GeMo₂N₄ [Cm, #8] | DFT (r2SCAN) | volume per atom: 10.8 A^3/atom
VBSeS₃ [C2/m, #12] | r2SCAN+rVV10 (remark: the magnetic order is undecided) | maximum on-site magnetic moment: 1.26 Bohr magnetons | magnetisation μ_0M: 0.00 T | abs((N_↑ − N_↓)/(N_↑ + N_↓)) at E_F: 0.00 % | energy advantage of parallel spin alignment over the best alternative arrangement: -1 meV per magnetic atom
La₂PtGe₂ [I4₁md, #109] | DFT (r2SCAN) | volume per atom: 24.9 A^3/atom
RbCuCoO₂ [Fmmm, #69] | r2SCAN+U | volume per atom: 17.6 A^3/atom
ReNBr [Pmmn, #59] | r2SCAN+rVV10 | mass per unit volume: 8.92 g/cc | energy above the convex hull of competing phases: 253 meV atom⁻¹ | cohesive energy (E_coh): 4.76 eV atom⁻¹ | Fermi-level density of states: 0.47 per eV per atom
MnFe₂O₄ [Imma, #74], (100) surface | r2SCAN+U | surface energy: 1.18 J m-2
RuVO₅ [P4/n, #85] | r2SCAN+rVV10 | ΔE_f: -1.75 eV atom⁻¹
Be6Al2O9 [P-31m] | hybrid DFT (HSE06) | ΔE_f: -2.90 eV atom⁻¹